[r²SCAN with the RPA's correction] ZrTaC2 (R-3m), neutral C vacancy: energy of a vacancy of C with the RPA's correction = 1.18 eV
[r²SCAN with the RPA's correction] NaCl-type hafnium monocarbide, point defect V_C (q = 0): energy of a vacancy of C with the RPA's correction = 1.52 eV
[r²SCAN with the RPA's correction] orthorhombic TiTa2C3 (Immm), point defect V_C (q = 0): energy of a vacancy of C with the RPA's correction = 0.75 eV
[r²SCAN with the RPA's correction] rhombohedral HfMoC2 (R3m), point defect V_C (q = 0): energy of a vacancy of C with the RPA's correction = 2.25 eV